{"compound": "second intermediate in the aqueous cleavage of the Si-N bond of SiF2-NH in the ring SiF2NH(SiH2NH)2 (a cluster model of silicon nitride) by acid hydrolysis with H3O⁺", "system": "3 further explicit waters, etchant at 1 mol/L, associative path; at this point: adduct", "method": "B3LYP-D4/C-PCM", "Si(central)–N(leaving) bond length [Å]": 1.743, "interatomic distance between Si and O in the new bond [Å]": 1.687, "∠(new ligand–central atom–leaving group) [deg]": 124}
{"compound": "a-Si3N4 slab terminated by NH2 (4.3 nm⁻²) and NH (4.3 nm⁻²)", "system": "reaction N-H* + Mo(NtBu)2(NMe2)2 → N-Mo(NtBu)2(NMe2)* + HNMe2 (Mo(NtBu)2(NMe2)2 = bis(tert-butylimido)bis(dimethylamido)molybdenum) at a full inhibitor layer of acetylacetone (enol) (bound by Hacac + NH2* → C5H7O2* + NH3; 3.4 per nm²), less one molecule per cell,, 1.16 nm² supercell, gas pressure 10 Pa", "method": "transition-state theory on r2SCAN+rVV10", "remark": "not checked against measurements; crowded by its periodic images; from a constrained structure, not a true saddle; its edge-sharing tetrahedra may be unusually reactive; one patch of a glass that a learned potential made; the slab has a lower form; with estimated vibrations", "log10 of the site-normalized net reaction rate in s⁻¹ at 150 °C, with competing channels neglected": -33.5, "log10 of the site-normalized net reaction rate in s⁻¹ at 250 °C, with competing channels neglected": -28.1, "log10 of the site-normalized net reaction rate in s⁻¹ at 350 °C, with competing channels neglected": -24.4}